MoRu2Al [P4/mmm, No. 123] by DFT-LDA -> mean density of states in a window of roughly ±0.2 eV centred on EF 0.586 states/eV per atom, average band velocity magnitude at EF 4.901 10⁵ m/s